W3TaS2Se4Te2 (P3m1), P3m1-ordered, unlike-pair fraction 0%
functional: HSE06+D3(BJ)
theoretical band gap: 0.00 eV

Ba2CuFeO3S (P4/nmm), -3.6% biaxial strain in the (100) plane
functional: DFT (PBEsol)
magnetic moment: 0.55 μB per atom

Ti6Ga2O (Fm-3m)
functional: DFT (r2SCAN)
density: 5.528 g/cm³
mean distance to the nearest neighbour: 2.275 Å
lattice constant a: 8.102 Å
mean distance from the Ga site to its 12 nearest neighbours: 2.866 Å

NbW2Re4 (I4mm)
functional: DFT-LDA
density of states within about 0.2 eV of the Fermi level: 0.864 states/eV per atom

ordered NaIn0.5Al0.5Te2 (I-4)
functional: WC
volume: 35.3 Å³ per atom

ordered Ga0.75Al0.25Sb (Cm)
functional: DFT (r2SCAN)
hole mass (harmonic mean over directions): 0.102 m_e

La5Ga2Sn (I4/mcm)
functional: DFT (PBEsol)
formation energy: -0.56 eV per atom

ordered NiPdSb0.5As0.5 (P4mm)
functional: DFT (r2SCAN)
theoretical band gap: 0.00 eV